Computed values

- LiAg₂TlSe₂ in No. 164: GAM (remark: doubtful: the gap is so narrow that the bands may be inverted) directional harmonic mean hole mass ⟨1/mh*⟩⁻¹ 0.105 mₑ
- Ca₆IrO in No. 162: PBEsol frequency of the lowest Γ-point optical mode (negative values denote imaginary frequencies) 60.82 1/cm
- RaN₂ in No. 15, -1.5% biaxial strain in the (010) plane: r²SCAN a 7.242 angstrom, lattice parameter b 4.592 angstrom, c-axis length 7.425 angstrom, density ρ 7.074 g cm⁻³, mean distance to the closest neighbouring atom 1.733 angstrom, minimum first-shell distance around Ra 2.739 angstrom
- BaIrCu2 in R-3m: PET-OMat-S (machine-learned potential) frequency of the lowest Γ-point optical mode (negative values denote imaginary frequencies) 43.88 1/cm
- HfCo₄Al₅ in No. 123: MACE-MPA-0 (machine-learned potential) B0 173 GPa
- Ru₃Zn₂Sn in No. 164: PET-OMat-S (machine-learned potential) second-order elastic constant C44 55.63 GPa, Hill-averaged Poisson ratio 0.332, vL (polycrystal) 5.085 km s⁻¹, aggregate shear-wave velocity VS 2.549 km s⁻¹, Debye temperature derived from elastic moduli 346.0 K
- Ba₃MoO₆ in No. 12, +4.5% shear strain between [100] and [010]: PBEsol electron effective mass m* 0.81 mₑ
- AgCu4NiSn2 in Pmm2: LDA DOS within ~0.2 eV of EF 0.362 states/eV per atom